non-polar orthorhombic HfO$_2$ (space group Pbcn) doped with 6.25 cat.% Ba and charge-balanced by oxygen vacancies on 3.12% of oxygen sites (0 GPa, Hf$_{30}$Ba$_2$O$_{62}$ quasirandom supercell, single configuration) was studied in HSE06 on r²SCAN+rVV10 geometries (remark: not checked against measurements), where its energy relative to the polar orthorhombic Pca2_1 phase equals 24.6 meV per formula unit.

the gas-phase dissociation ZnMe(NMe2) → ZnMe + NMe2 was studied in PBE0-D3(BJ)//ωB97X-D3(BJ) (remark: not checked against measurements), where its BDE at 0 K equals 2.80 eV.